DFT results

Compound & System & Method & Remark & Result \\
\hline
Si(100)-(2×1) with one OH and one H on each dimer (OH all on the same side of the row) and adsorbed SiH$_{4}$ & coverage 0.85 per nm², intact & ωB97M-V//r2SCAN+rVV10 & not checked against measurements & electronic adsorption energy ΔE$_{ads}$, exothermic negative -0.32 eV \\
N$_{2}$O adsorption on clean Ia-3 In$_{2}$O$_{3}$(111) & coverage 0.56 per nm², intact & r2SCAN+rVV10 & - & electronic adsorption energy ΔE$_{ads}$, exothermic negative -0.48 eV \\
SiF$_{2}$ adsorbed on α-cristobalite SiO$_{2}$(101) with 2.4 × 10¹⁴ OSiMe3 and 2.4 × 10¹⁴ OH per cm² & coverage 0.61 per nm², intact & rev-vdW-DF2//r2SCAN+rVV10 & not checked against measurements; distant slab atoms move, so it may depend on the cell's size; one of several forms of this termination; at best metastable, as a reacted form is lower in r2SCAN+rVV10 & electronic adsorption energy ΔE$_{ads}$, exothermic negative -0.54 eV \\
HF adsorbed on amorphous Si2N2O with 1.7 NH2, 3.4 OH and 3.4 NH per nm² & coverage 0.85 per nm², intact & ωB97M-V//r2SCAN+rVV10 & not checked against measurements; one small patch, and a learned potential made the glass; the surface is metastable, as it has a lower form & electronic adsorption energy ΔE$_{ads}$, exothermic negative -0.75 eV \\
HCl(ads) on (Al,Sc)-terminated Al$_{3}$Sc(111) with Cl preadsorbed at 8.6 nm⁻² & 1.16 nm² cell & RPBE//rev-vdW-DF2 & the same calculation in rev-vdW-DF2 missed its lab check on clean surfaces & adsorbate binding energy (negative = attractive) 0.20 eV \\
H$_{2}$S on the fluorinated α-Al$_{2}$O$_{3}$ (1$\bar{1}$02) face with 8.2 on-top F and 8.2 bridging F per square nanometre & coverage 0.82 per nm², intact & r2SCAN+rVV10 & not checked against measurements; the surface is metastable, as it has a lower form; a bond of the surface opens & electronic adsorption energy ΔE$_{ads}$, exothermic negative -0.46 eV \\
Ge(100)-(2×1) with one H on each dimer atom and adsorbed SiH$_{4}$ & coverage 0.78 per nm², intact & rev-vdW-DF2//r2SCAN+rVV10 & not checked against measurements & electronic adsorption energy ΔE$_{ads}$, exothermic negative -0.20 eV \\
HCN adsorbed on the Ni(111) surface & - & RPBE//rev-vdW-DF2 & the same calculation in rev-vdW-DF2 missed its lab check & adsorbate binding energy (negative = attractive) -0.83 eV; formation energy taking CH$_{4}$(g), NH$_{3}$(g) and H$_{2}$(g) as reference states 2.37 eV \\
AlMe2(OiPr) adsorbed on TiN(111), with a full layer of O in the places of the next N & coverage 1.08 per nm², intact & vdW-DF2 & not checked against measurements; an idealized termination; counts from the monomer, though the vapour can be largely dimers; a bond of the surface opens & electronic adsorption energy ΔE$_{ads}$, exothermic negative -2.35 eV \\
Ni(CO)$_{4}$(ads) on (Ni,Si)-terminated NiSi(111) with H preadsorbed at 2.6 nm⁻² & 1.16 nm² cell & optB88-vdW//rev-vdW-DF2 & the same calculation in rev-vdW-DF2 missed its lab check on clean surfaces; an adsorbed state may be short-lived & adsorbate binding energy (negative = attractive) -0.83 eV; change in E$_{ads}$ with respect to the pristine surface (positive = less strongly bound) 0.26 eV \\
NH$_{3}$ adsorbed on the Ir(111) surface with 1.9 preadsorbed EtCp ligands per nm² & 1.61 nm² cell & rev-vdW-DF2 & this method missed its lab check on clean surfaces & adsorbate binding energy (negative = attractive) -0.92 eV \\
SiCl3OH adsorbed on Si-terminated tetragonal MoSi2(112) & - & optB88-vdW//rev-vdW-DF2 & the same calculation in rev-vdW-DF2 missed its lab check & adsorbate binding energy (negative = attractive) -0.64 eV; ΔE$_{f}$ [H$_{2}$O(g)/SiH$_{4}$(g)/HCl(g)/H$_{2}$(g) reference] -4.04 eV \\
RuO$_{2}$ on O-precovered Ru(0001) (9.8 O/nm²) & 1.02 nm² cell & r2SCAN+rVV10//rev-vdW-DF2 & the same calculation in rev-vdW-DF2 missed its lab check on clean surfaces & adsorbate binding energy (negative = attractive) -4.26 eV; change in E$_{ads}$ with respect to the pristine surface (positive = less strongly bound) 1.25 eV \\
XeF2 adsorbed on hydroxylated rutile SnO2(110), with 4.7 terminal OH and 4.7 bridging OH per nm² & coverage 0.78 per nm², intact & r2SCAN+rVV10 & not checked against measurements; depends on the slab's thickness & electronic adsorption energy ΔE$_{ads}$, exothermic negative -0.48 eV \\
MoBr$_{3}$ on I-precovered Mo(110) (5.3 I/nm²) & 1.12 nm² cell & rev-vdW-DF2 & this method missed its lab check on clean surfaces; the layer rearranges into a higher form than its reference, and a lower one may exist & adsorbate binding energy (negative = attractive) -3.99 eV \\
NH$_{2}$ adsorbed on the clean β-Ga$_{2}$O$_{3}$(010) surface & coverage 0.73 per nm², intact & rev-vdW-DF2//r2SCAN+rVV10 & not checked against measurements; the gap nearly closes, so it's sensitive to the cell and method; the surface is metastable, as it has a lower form & electronic adsorption energy ΔE$_{ads}$, exothermic negative -3.15 eV \\
MoCl$_{5}$/Cu$_{2}$O(111) adsorption system with a bare substrate & coverage 0.81 per nm², intact & RPBE-D3//r2SCAN+rVV10 & not checked against measurements; partly dissociated, with a bond stretched by over 18%; the gap nearly closes, so it's sensitive to the cell and method; distant slab atoms move, so it may depend on the cell's size; the surface is metastable, as it has a lower form; at best metastable, as a reacted form is lower in r2SCAN+rVV10 & electronic adsorption energy ΔE$_{ads}$, exothermic negative -4.28 eV \\
O$_{3}$ on the (111) face of fluorinated bixbyite Y$_{2}$O$_{3}$ with 3.1 bridging F/nm² & coverage 0.52 per nm², intact & rev-vdW-DF2//r2SCAN+rVV10 & not checked against measurements; the gap nearly closes, so it's sensitive to the cell and method & electronic adsorption energy ΔE$_{ads}$, exothermic negative -1.05 eV \\
CH3CHCHC(CH3)O adsorbed on Co/Si-terminated CoSi2(110) & - & optB88-vdW//rev-vdW-DF2 & the same calculation in rev-vdW-DF2 missed its lab check & adsorbate binding energy (negative = attractive) -2.19 eV; formation energy taking CH$_{4}$(g), H$_{2}$O(g) and H$_{2}$(g) as reference states 3.12 eV \\
atomic H adsorbed on hydroxylated monoclinic HfO2(-111), with 2.3 terminal OH, 2.3 bridging OH and 2.3 H2O per nm² & coverage 0.76 per nm² & rev-vdW-DF2//r2SCAN+rVV10 & not checked against measurements & electronic adsorption energy ΔE$_{ads}$, exothermic negative -0.59 eV; adsorption energy using one-half the total energy of free H$_{2}$ as the zero 1.84 eV \\
HNMe2 adsorbed on hydroxylated anatase TiO2(001), with 4.7 terminal OH per nm² & coverage 0.78 per nm², intact & r2SCAN+rVV10 & not checked against measurements; the real surface's reconstruction is left out; at best metastable, as a reacted form is lower in r2SCAN+rVV10 & electronic adsorption energy ΔE$_{ads}$, exothermic negative -1.17 eV \\
C$_{2}$H$_{6}$/RuAl(100) (Al-terminated) & - & r2SCAN+rVV10//rev-vdW-DF2 & the same calculation in rev-vdW-DF2 missed its lab check & adsorbate binding energy (negative = attractive) -0.21 eV; E$_{f}$ (vs. CH$_{4}$(g), H$_{2}$(g)) 0.59 eV \\
SiH3CH3 adsorbed on Si-terminated IrSi(011) (axes b < a < c) precovered with 3.2 (Cp) per nm² & 1.57 nm² cell & r2SCAN+rVV10//rev-vdW-DF2 & the same calculation in rev-vdW-DF2 missed its lab check on clean surfaces & adsorbate binding energy (negative = attractive) -0.32 eV \\
pyridine adsorbed on β-Si3N4(0001) with 6.0 OH and 6.0 NH per nm² & coverage 0.67 per nm², intact & RPA@PBEsol//r2SCAN+rVV10 & not checked against measurements; the surface is metastable, as it has a lower form & electronic adsorption energy ΔE$_{ads}$, exothermic negative -0.64 eV \\